Computed values

[B2GP-PLYP-D3(BJ)//ωB97X-D3(BJ)] electron-impact cracking of SiBrI3 gas to SiBrI2⁺ + I + 2e⁻ (remark: not checked against measurements): thermochemical reaction threshold ΔE(0 K) = 10.13 eV